DFT results

| compound | space group | case | theory | remark | result |
|---|---|---|---|---|---|
| Y6ScGaN8 | R-3m | - | DFT (r2SCAN) | - | calculated density 5.805 g/cm³; mean distance to the closest neighbouring atom 2.372 angstrom; cell parameter a 3.391 angstrom; unit-cell parameter c 65.50 angstrom; mean distance between the gallium site and the 6 closest atoms 2.271 angstrom |
| Cd3 Mg1 O8 Zn4 | Cm, #8 | - | RPBE | doubtful: it includes the strain energy of another functional's geometry | E_form -1.34 eV atom⁻¹ |
| C1 Ge2 Sn3 | P3m1, #156 | - | DFT-LDA | doubtful: it includes the strain energy of another functional's geometry | E_form 0.53 eV atom⁻¹ |
| W5Ge3Si7 | Fmm2 | -2% uniaxial strain along [100] | DFT (PBE) | - | cell volume per atom 14.0 Å3/atom |